[r²SCAN+rVV10] BaZnS2 (C2/c, #15), (111) slab: surface energy σ = 0.54 J/m^2
[r2SCAN] GdRh3 (R-3m, #166), (10-11) slab: surface energy σ = 1.90 J/m^2
[r2SCAN] Ti2TaC3 (Immm), (130) surface: work function Φ = 3.87 eV
[r²SCAN+U] CaPbV2O8 (Cc, #9): ΔHf = -2.23 eV per atom
[r²SCAN+rVV10] sodium bisulfide (NaSH) (P4/nmm, #129): ΔHf = -0.79 eV per atom [measured: NaSH (trigonal, R-3m): formation enthalpy -0.815 eV/atom (298 K)]
[r²SCAN+rVV10] CsLa2SbS2 (P-3m1, #164): magnetization M = 0.00 μ_B/atom
[r²SCAN+rVV10] GdIn17Ga18As36 (P-4m2, #115): bulk modulus B0 = 65 GPa
[r²SCAN+rVV10] Os2As2TeSe (P21, #4): theoretical Eg^dir = 1.48 eV
[HSE06] CaCo2O4 (P2/m): theoretical Eg^dir = 3.99 eV
[r2SCAN] RhIrCu2 (P4/nmm, #129), (103) slab: surface energy σ = 2.17 J/m^2
[r²SCAN+rVV10] LiGdHg10Se4S8 (P1): ΔHf = -0.47 eV per atom
[PBEsol] Ni8IrAl8Si2 (R-3m, #166): magnetization M = 0.00 μ_B/atom
[r²SCANh] Sr3Bi2Al2O3 (R32, #155): theoretical E_gap = 2.27 eV
[r2SCAN] Ta5CN4 (Amm2, #38), (010) slab: work function Φ = 4.60 eV
[r2SCAN] LaYSiPoO4 (Pbcm): theoretical E_gap = 2.05 eV
[HSE06] GdY7Si8O28 (P1, #1): theoretical Eg^dir = 6.98 eV
[r2SCAN] TaAg55Al8 (P4/mmm): ΔHf = 0.00 eV per atom
[r2SCAN] Zn23Cr7HfGeN32 (Cm, #8): magnetization M = 0.00 μ_B/atom
[r2SCAN] CaPdAs (I41md, #109), (112) slab (remark: on the Pd side of (112), next to Ca and Pd): r²SCAN co-adsorption energy of adjacent H2 fragments = -0.38 eV
[r²SCAN+rVV10] Pb3CdI8 (P3m1, #156): magnetization M = 0.00 μ_B/atom
[r²SCAN+rVV10] In2ThI6 (P21/c, #14): magnetization M = 0.00 μ_B/atom
[r²SCAN+rVV10] NaCdIn2(PO4)3 (C2/c, #15): magnetization M = 0.00 μ_B/atom
[r²SCAN+rVV10] NiAg2Sn3 (P63/mmc, #194): magnetization M = 0.00 μ_B/atom
[DD-r²SCANH with spin-orbit coupling] potassium plumbite (K2PbO2) (P-1, #2): DD-r²SCANH direct–fundamental gap difference Eg,dir − Eg = 0.00 eV